DFT results

PET-OMAD-S (machine-learned potential) predicts that Ag2CaSe2 in No. 164 (remark: without LO-TO splitting) has an ω_max(Γ) of 187 cm-1. r2SCAN meta-GGA gives PtPd2Cd in P4/mmm (on the lattice of PtPd2In) an electronic DOS in a window of about ±0.2 eV centered on the Fermi energy of 0.872 states/eV per atom and a mean Fermi speed of 3.597 10⁵ m/s. DFT (PBEsol) predicts that NiSn2 in Fm-3m has an E_f of -0.23 eV/atom. SG4 predicts that ordered Ga0.4Al0.6N in No. 160 has a frequency of the lowest Γ-point optical mode (negative values denote imaginary frequencies) of 103.1 cm-1.